Computed values

formula; system; theory; remark; excess specific resistance relative to the clean boundary [fΩ m²]; RA [fΩ m²]; average reflection probability R [%]; area-normalised Landauer conductance, G/A [×10¹⁵ S/m²]
Mn-decorated (10-13)[1-210] symmetric tilt grain boundary in hcp Ru; Ru-site substitution, solute areal density 1.5 nm⁻²; r2SCAN + Landauer transport; "this method missed its lab check on pure metals' clean boundaries; the functionals differ widely on the added resistance; what a magnetic solute adds depends strongly on the functional; may not be converged"; 0.043; 0.362; 39.0; 1.076
Zn-decorated Σ17 [001](530) symmetric tilt GB of bcc-Mo; Mo-site substitution, solute areal density 1.15 nm⁻²; r2SCAN + Landauer transport; "this method missed its lab check on pure metals' clean boundaries; may not be converged"; -0.029; 0.832; 49.9; 0.5998
Co substituting for Al at the Σ3 (112)[1-10] symmetric tilt grain boundary in CsCl-type NiAl; number of solute atoms per unit GB area = 1.24 nm⁻²; r2SCAN + Landauer transport; "this method missed its lab check on pure metals' clean boundaries; the functionals differ widely on the added resistance; what a magnetic solute adds depends strongly on the functional; may not be converged"; 0.064; 0.355; 27.1; 0.7637
Mg-doped Σ5 (001) twist grain boundary of fcc Cu; Cu-site substitution, solute areal density 3.13 nm⁻²; r2SCAN + Landauer transport; "this method missed its lab check on pure metals' clean boundaries; may not be converged"; 0.026; 0.184; 16.9; 0.9194
Σ5 (210)[001] symmetric tilt grain boundary of Cu3Au-type Al3Sc with substitutional Mo on Sc sites; number of solute atoms per unit GB area = 0.89 nm⁻²; PBEsol + Landauer transport; "the same calculation in r2SCAN missed its lab check on pure metals' clean boundaries; may not be converged"; 0.17; 1.65; 48.8; 0.2960
interstitial H at the (111) twin boundary in MnP-type NiSi; 2.63 solute atoms per nm²; PBEsol + Landauer transport; "the same calculation in r2SCAN missed its lab check on pure metals' clean boundaries; may not be converged"; 0.090; 1.56; 49.3; 0.3150
interstitial H at the Σ9 (221)[1-10] symmetric tilt grain boundary in fluorite CoSi2; number of solute atoms per unit GB area = 2.36 nm⁻²; LAK + Landauer transport; "the same calculation in r2SCAN missed its lab check on pure metals' clean boundaries; may not be converged"; 0.15; 2.21; 64.0; 0.2902
S at the Σ3(111)[1-10] coherent twin boundary in fcc Ir; Ir-site substitution, solute areal density 3.12 nm⁻²; r2SCAN + Landauer transport; "this method missed its lab check on pure metals' clean boundaries; may not be converged"; 0.302; 0.400; 43.0; 1.075